Calculated properties

transition-state theory on r2SCAN+rVV10 predicts that the reaction C-H* + RuO4 → C-(RuO4·H)* on a-SiO₂ (4.1 Si-CH₃/nm²) (1.45 nm² cell, gas at 10 Pa) (remark: this method missed its lab check on sticking probabilities; a lower, reacted state exists; may include the release of crowding strain; one patch of a glass that a learned potential made; the product can fall back, so it assumes a further step that takes 1 s; the slab may have a lower form) has a log10 of the net rate per site in s⁻¹, ignoring competing reactions (150 °C) of -9.3, a log10 of the net rate per site in s⁻¹, ignoring competing reactions (250 °C) of -7.5, a log10 of the net rate per site in s⁻¹, ignoring competing reactions (350 °C) of -6.2 and a log10 of the net rate per site in s⁻¹, ignoring competing reactions (450 °C) of -5.8.